[GGA-PBEsol] LiHIBr (space group Cm, monoclinic): volume = 26 Å³ per atom
[DFT-LDA] MgV4AlC2 (space group P-6m2): volume = 12 Å³ per atom
[MACE-MPA-0 (machine-learned potential)] HfAg₂Au (space group I4/mmm, tetragonal): volume = 18 Å³ per atom
[DFT-LDA] ordered NbTiGe₀.₅Si₀.₅ (space group P4mm, tetragonal): volume = 15 Å³ per atom
[HSE06 hybrid DFT] Pt₅Ge (space group C2/m, monoclinic): volume = 15 Å³ per atom
[HSE06 hybrid DFT] ordered Sn₀.₅Si₀.₅O₂ (space group I-4, tetragonal): volume = 18 Å³ per atom
[GGA-PBEsol] Nb₂PtSi₂ (space group Immm, orthorhombic): volume = 15 Å³ per atom
[r2SCAN meta-GGA] LaAgAs (space group P6₃/mmc, hexagonal): volume = 24 Å³ per atom